Calculated properties

Formula  System  Theory  Remark  Result
SiO2/Si(001)  regular Si-Si bond with added 2 F (charge 0; 1.1 Å into the amorphous SiO2 from the interface; nearest its centre are Si at 1.2 Å, F at 1.4 Å and O at 1.5 Å) in a stack  PBEsol on HSE06 geometries  atoms' shifts narrowly missed their lab check; one small model of the interface; atoms move off their sites  initial-state Si 2p BE with the defect minus that without it, for one atom 1.2 Å from the defect center 0.42 eV; initial-state O 1s BE with the defect minus that without it, for one atom 1.5 Å from the defect center -0.15 eV; initial-state O 1s BE shift due to the defect for the atom with the lower of 2 distinct values 1.9 Å from its center -0.11 eV; defect-induced initial-state O 1s binding-energy shift for one atom 1.9 Å from the defect center (higher-valued of 2 site types at that distance) -0.01 eV; initial-state Si 2p BE with the defect minus that without it, for one atom 2.7 Å from the defect center 0.61 eV; initial-state Si 2p BE with the defect minus that without it, for one atom 2.8 Å from the defect center -0.02 eV
SiO2/4H-SiC stack with (0001) and (000-1) interfaces  O vacancy (charge 0; 4.3 Å into the amorphous SiO2 from the interface at the C face (000-1) of 4H-SiC; nearest its centre are Si at 1.3 Å, Si at 1.3 Å and O at 2.3 Å) in a stack  PBEsol on HSE06 geometries  atoms' shifts narrowly missed their lab check; one small model of the interface  initial-state Si 2p BE with the defect minus that without it, for one atom 3.7 Å from the defect center 0.08 eV; initial-state O 1s BE with the defect minus that without it, for one atom 3.9 Å from the defect center -0.08 eV; initial-state O 1s BE with the defect minus that without it, for one atom 4.0 Å from the defect center 0.01 eV
SiO2 on Si0.75Ge0.25(001) strained to Si  Ge vacancy (charge 0; 2.1 Å into the Si0.75Ge0.25 from the interface; nearest its centre are Si at 0.8 Å, Si at 2.1 Å and O at 2.2 Å) in a stack  PBEsol on HSE06 geometries  atoms' shifts narrowly missed their lab check; one small model of the interface; the alloy is an ordered stand-in  defect-induced initial-state Si 2p binding-energy shift for one atom 3.9 Å from the defect center (higher-valued of 2 site types at that distance) -0.07 eV; change in Si 2p binding energy on introducing the defect (initial-state model, 2-atom average at 4.0 Å from the defect centre) -0.12 eV; initial-state Si 2p BE shift due to the defect for the atom with the lower of 2 distinct values 4.1 Å from its center -0.05 eV; defect-induced initial-state Si 2p binding-energy shift for one atom 4.1 Å from the defect center (higher-valued of 2 site types at that distance) 0.01 eV
Si0.75Ge0.25(001) channel strained to Si with HfO2/SiO2 as gate dielectric  Si dangling bond (backed by two Ge and one O) with added S (charge -1; 0.9 Å into the amorphous SiO2 from the Si0.75Ge0.25/SiO2 interface at the channel's lower face; nearest its centre are S at 1.0 Å, Si at 1.0 Å and O at 2.2 Å) in a stack  PBEsol on HSE06 geometries  atoms' shifts narrowly missed their lab check; one small model of the interface; the alloy is an ordered stand-in  initial-state Si 2p BE with the defect minus that without it, for one atom 1.0 Å from the defect center -0.19 eV; initial-state O 1s BE with the defect minus that without it, for one atom 2.2 Å from the defect center -0.44 eV; change in Ge 2p binding energy on introducing the defect (initial-state model, 2-atom average at 3.1 Å from the defect centre) -0.28 eV; initial-state O 1s BE with the defect minus that without it, for one atom 3.4 Å from the defect center -0.17 eV; change in O 1s binding energy on introducing the defect (initial-state model, 2-atom average at 3.8 Å from the defect centre) -0.30 eV; initial-state Si 2p BE with the defect minus that without it, for one atom 3.8 Å from the defect center -0.27 eV